DFT results

| compound | space group | case | method | remark | result |
|---|---|---|---|---|---|
| ordered Ca2Mg0.5Zn0.5PAs | Cm | - | MACE-MPA-0 (machine-learned potential) | - | bulk elastic modulus 50 GPa |
| K2RbAgOI2 | I4mm | - | N12 | - | average volume per atom 35.5 Å^3/atom |
| Ga5P2As2Sb | R3m | - | GAM | without LO-TO splitting | highest-frequency Γ mode without LO–TO splitting 350 cm⁻¹ |
| ZnLaSbN | R3m | - | PBEsol | - | average volume per atom 22.3 Å^3/atom |
| Ru5Ge | P2/m | +2% uniaxial strain along [010], other dimensions held | LDA | - | D(E) averaged from about 0.2 eV below to about 0.2 eV above EF 1.099 states/eV per atom |
| SnPb2I6 | R-3m | - | vdW-DF3-opt1 | - | lowest optical-branch frequency at the BZ center (negative for an imaginary mode) 14.11 cm⁻¹ |
| hexagonal Sb2Te | P-3m1 | +1.5% biaxial strain in the (10-10) plane | LDA | - | D(E) averaged from about 0.2 eV below to about 0.2 eV above EF 0.074 states/eV per atom |
| elpasolite ScKCs2Cl6 | - | - | RS-DDH | - | calculated band gap Eg 7.50 eV |
| Sc2Sr3O7 | I4/mmm | - | MACE-MPA-0 (machine-learned potential) | - | stiffness matrix element C44 27.53 GPa; VRH Poisson's ratio 0.327; longitudinal sound velocity vl (polycrystalline) 6.131 km/s; polycrystalline transverse sound velocity 3.107 km/s; Debye temperature derived from elastic moduli 422.0 K |
| AlIn5N3P3 | P3m1 | under +3.6% shear between [0001] and [1-100] | r²SCAN+SOC | - | D(E) averaged from about 0.4 eV below to about 0.4 eV above EF 0.053 states/eV per atom; ΔE vs. the undeformed cell 2.559 meV per atom; shear stress τ 1.171 GPa |
| ordered CsAuZnTe1.5Se0.5 | Cm | - | HSE06 | - | highest phonon frequency at q = 0 for the cell used in the calculation 215.1 cm⁻¹; mixing energy relative to CsAuZnSe2 and CsAuZnTe2 in the Cmme structure 2.794 meV per atom |
| PbMg3Zn2Se6 | Cm | - | HSE06 | - | electron effective mass m* 1.54 m_e |